Simulation summary

1. PdZn8 [I4/mmm]: r2SCAN meta-GGA stiffness coefficient c11 168 GPa, stiffness coefficient c12 69.6 GPa, stiffness coefficient c13 97.3 GPa, stiffness coefficient c33 145 GPa, stiffness coefficient c44 47.9 GPa, stiffness coefficient c66 29.1 GPa
2. FePd12In3 [P4/mmm]: r2SCAN meta-GGA density of electronic states at ε_F 0.66 per eV per atom
3. Sr2CaSbO6 [C2/m], 121Sb Mössbauer spectrum: r2SCAN meta-GGA δ_IS (Sb, rel. to InSb) 8.51 mm/s, Sb quadrupole coupling constant 0.48 mm/s, Sb-site V_zz -1.09 ×10²¹ V/m², EFG asymmetry parameter η at the Sb site 0.56
4. ScHf5Fe6 [Immm]: r2SCAN meta-GGA ε″ (interband, 3 eV) 24, ε″ (interband, 5 eV) 12
5. Bi3Se4 [R-3m]: r2SCAN+rVV10 N_6s(E_F) of Bi in states/(eV·Bi atom) 0.011, N_6p(E_F) of Bi in states/(eV·Bi atom) 0.57, N_4p(E_F) of Se in states/(eV·Se atom) 0.15
6. BaSrMnTe3 [Pnma]: r2SCAN+rVV10 unsigned on-site spin magnetic moment (Mn, w/ SOC) 4.26 Bohr magnetons
7. Remeika phase La3Co4Sn13: r2SCAN meta-GGA density of electronic states at ε_F 0.35 per eV per atom
8. Y3Pt4Si4 [Immm]: r2SCAN meta-GGA bulk modulus 136 GPa
9. La2CuZn3Ga4 [P-4m2]: r2SCAN meta-GGA plasma energy 4.82 eV, root mean square (RMS) electron velocity on the Fermi surface 7.13 ×10⁵ m/s, product of resistivity and mean free path 15.6 ×10⁻¹⁶ Ω m², lowest free-carrier plasma energy 4.10 eV, largest intraband plasma frequency 5.14 eV, product of resistivity and electron mean free path along the most favourable axis 13.5 ×10⁻¹⁶ Ω m²
10. YHfGe [I4/mmm]: r2SCAN meta-GGA worst-axis ρ_0λ 29.6 ×10⁻¹⁶ Ω m², transport spin polarisation 37 %
11. TaNb2W [F-43m]: r2SCAN meta-GGA unscreened Drude plasma energy 8.43 eV, energy of the lowest plasmon mode 14.23 eV, −ε_1/ε_2 at 633 nm 0.12, α_s (opaque sample) 33 %, T_lum (film thickness 10 nm) 23 %, absorptive part ε_2 of the interband dielectric function averaged from 800 to 2500 nm 13
12. La5Ga2Bi2 [Cmce]: r2SCAN+rVV10 unsigned quadrupole coupling constant (QCC) of Bi 110 MHz, position of the highest-frequency peak in the bismuth NQR spectrum 17.9 MHz
13. ThNiSiH [P3m1]: r2SCAN meta-GGA d_NN(Ni–H) 1.61 Å, d_NN(Ni–Si) 2.38 Å, d_NN(Th–H) 2.40 Å
14. Rb2CaCd2O4 [C2/m]: r2SCAN shifted to the HSE06 gap calculated onset energy in excess of the band gap E_g 0.14 eV, E_onset (direct absorption, α = 10/μm) 3.70 eV, α_dir(589 nm) 0.00 per μm, theoretical maximum power conversion efficiency of a 0.5 μm thick solar cell from direct absorption 8.6 %
15. Cs3F5 [Fdd2]: HSE06 hybrid DFT calculated E_g (direct) 2.52 eV
16. Pt2PoO4 [I41/a]: r2SCAN meta-GGA calculated fundamental gap including spin–orbit effects 0.00 eV
17. KZnScS3 [Cmcm]: r2SCAN meta-GGA electron effective mass for density of states calculations 2.0 m0, effective density of states for electrons at T = 300 K 7.3e+19 per cm³, energy difference between the first and second conduction bands 0.07 eV, effective mass of a hole (m*_h) 0.76 m0, hole DOS mass m_dh 1.3 m0, 300 K effective density of valence-band states N_V 3.8e+19 per cm³
18. Ba2GaSi [Amm2]: r2SCAN meta-GGA ε″ (interband, 0.5 eV) 8.2, ε″ (interband, 0.75 eV) 9.2, ε″ (interband, 1 eV) 14, ε″ (interband, 1.25 eV) 12, ε″ (interband, 1.5 eV) 12, ε″ (interband, 2 eV) 12
19. SrCaCdBiAs [Cmc21]: r2SCAN+rVV10 electron effective mass along the a axis 0.15 m0, effective mass of electrons along the crystallographic c axis 0.33 m0, electron effective mass along [010] 0.39 m0
20. ZrIrSn [F-43m]: r2SCAN meta-GGA calculated fundamental gap including spin–orbit effects 0.00 eV
21. Li2Fe2TiO5 [P1]: r2SCAN+U average partial charge on lithium by Bader partitioning 0.90 e, average partial charge on iron by Bader partitioning 1.44 e, average partial charge on titanium by Bader partitioning 2.34 e, average partial charge on oxygen by Bader partitioning -1.40 e
22. CaCoOS [P63mc]: r2SCAN shifted to the HSE06 gap RI (long-wavelength limit) 2.16, electronic dielectric constant 4.68, index of refraction at 589 nm 2.26, long-wavelength refractive-index anisotropy 0.178, birefringence at 589 nm 0.230, Abbe value 15
23. Pd3GaAs [Pmc21]: r2SCAN meta-GGA calculated band gap E_g 0.00 eV
24. La3AuN [P4/mbm]: r2SCAN+rVV10 real relative permittivity (n² − k²) at 633 nm -3.9, imaginary permittivity ε″ at 633 nm 13